{"compound": "gaseous Rh(O2CH)2⁺", "system": "singlet, cation of: bis(formato)rhodium", "method": "ωB97M-V//ωB97X-D3(BJ)", "remark": "a ground state's spin is unsure", "electronic energy difference (triplet minus singlet) [eV]": 0.05}
{"compound": "amorphous InGaZnO4", "system": "O atom (bonded to 1 In, 2 Ga and 1 Zn; 2.65 Å from the defect) at an O vacancy holding one H (charge +1; as H on metal; the missing O was bonded to 3 In and 1 Zn; nearest metals Zn at 1.8 Å, In at 2.2 Å, In at 2.3 Å, In at 2.5 Å and Zn at 3.0 Å)", "method": "HSE06 on r²SCAN geometries", "remark": "such values missed their lab check; a learned potential made the glass", "¹⁷O quadrupolar coupling constant C_Q [MHz]": 1.45}